Calculated properties

WMo2(001) (Cmcm, #63), film 4.4 angstroms in thickness | GGA-PBEsol | surface energy σ: 3.15 J/m²
zinc-blende BP (F-43m), (110) surface, 9.6 Å film | HSE06@PBE | E_vac − E_VBM: 6.01 eV
wurtzite HgTe (P63mc), (10-10) surface, 12.0 Å film | GGA-PBEsol | surface energy σ: 0.16 J/m²
Hf2TiC3 (Immm), N substituting for C (site 1 of 2), 6.67% N | WC | average DOS within approximately ±0.4 eV of the Fermi level: 0.159 states/eV per atom
corundum-type diindium trioxide (R-3c, #167), Pb atom occupying an In lattice site, on 1 of 12 sublattice sites | GGA-PBE (remark: doubtful) | total spin moment per cell: 0.400 μB | maximum spin magnetic moment on a single atom: 0.092 μB
IrO2 (Pa-3), (110) surface, 8.6 Å film | vdW-DF2 (remark: doubtful: it includes the strain energy of another functional's geometry) | surface energy σ: 2.04 J/m²
KLiZnS2 (I-4m2), (100) surface, 7.8 Å film | MS2 (remark: doubtful: it includes the strain energy of another functional's geometry) | surface energy σ: 0.47 J/m²
zinc metasilicate (Imm2, #44), P atom occupying an O lattice site (site 3 of 4), on 1 of 30 sublattice sites | SevenNet-0 (machine-learned potential) | energy of substitution: 4.74 eV
InAl4P3As2 (R3m, #160) | GGA-PBE | cell volume per atom: 23.0 Å³/atom
Cr2I2ClBr3, atomically thin sheet | r²SCAN (remark: doubtful) | m_h* (harmonic average over directions): 4.536 m0
In4AlPAs4 (Cm, #8), neutral In vacancy (site 3 of 4), simulation box of 30 atoms | WC (remark: doubtful: the moment doesn't fit the electron count, so bands are partly filled on this k-mesh) | calculated energy separation between the highest filled and lowest empty states: 0.000 eV
calcium diantimonide (Cmcm, #63) | SevenNet-l3i5 (machine-learned potential) | cell volume per atom: 29.2 Å³/atom
ε-InSe (P-6m2), sheet, 2 layers | PET-OMat-S+D3(BJ) (machine-learned potential) | energy of cleavage: 0.31 J/m²
Ru2Cu3Al5 (C2/m), (110) surface, 7.9 Å film | GGA-PBEsol | average nearest-neighbor distance: 2.471 Å | film thickness measured between the outermost atomic centers: 7.094 Å | minimum atomic pair distance r_min: 2.442 Å
TiSiC2 (R3m, #160), neutral C interstitial, relative to the pure elements, supercell of 28 atoms | SCAN (remark: doubtful: it includes the strain energy of another functional's geometry) | ΔE_f: 2.10 eV
HfZr2Ti3N6 (Cm, #8), S atom occupying a N lattice site (next to 1 Hf, 3 Ti and 2 Zr), 16.7% S doping | rev-vdW-DF2 | average DOS within approximately ±0.4 eV of the Fermi level: 0.418 states/eV per atom
ZrNi4Zn (F-43m, #216), neutral Ni vacancy, relative to the pure elements, supercell of 24 atoms | PET-OMat-S (machine-learned potential) | ΔE_f: 1.55 eV
hcp copper(0001) (P63/mmc, #194), film 12.6 angstroms in thickness | PW91 | E_vac − E_F: 4.42 eV [experiment: Cu (Fm-3m): work function 4.7 eV (approximate value, photoelectric)]
omega-phase titanium(0001), film 12.1 angstroms in thickness | MEAM (force field) | surface energy σ: 1.86 J/m² [experiment: Ti (phase not stated): mean surface energy 1.69 J/m² (at the melting point)]
fluorite-type cobalt disilicide (Fm-3m, #225), neutral Si vacancy, simulation box of 24 atoms | GGA-PBE | average outward movement of the atoms coordinating the defect site: -0.013 Å | maximum host-atom displacement: 0.015 Å
Na3AgF4 (Pm-3m, #221) | PBE+D3(BJ) (remark: doubtful: it includes the strain energy of another functional's geometry) | mixing energy relative to AgF and NaF in the Fm-3m structure: 25.78 meV per atom
Bi3Sb3Se4Te5 (P1, #1), P atom occupying a Se lattice site (next to 3 Bi), on 1 of 8 sublattice sites | r²SCAN+D3(BJ) | a-axis length: 4.173 Å | unit-cell edge length b: 10.46 Å | unit cell dimension c: 11.19 Å | ⟨d⟩ from the doped site to its 3 NNs: 2.707 Å | relative change in volume per atom: -1.741 %
In2TeSe (Pmn21), sheet, 1 layer | rev-vdW-DF2 | effective mass of electrons: 0.17 m0
Na3PSe4 (P-421c) | MS2 (remark: doubtful: it includes the strain energy of another functional's geometry) | ΔH_f: -0.83 eV atom⁻¹